Calculated properties

* bare Ni(111), ordered monolayer of the carboxylic acid C11H5F17O2 (R-COOH → RCOO* + ½ H2, R = 1H,1H,2H,2H-perfluorodecyl), 3.21 molecules per nm², 1 per cell: BEEF-vdW on rev-vdW-DF2 geometries (remark: not checked against measurements; uncertain by about 0.2 μB) Δμ_spin of the ferromagnetic slab (coated − uncoated) 0.1 μB per molecule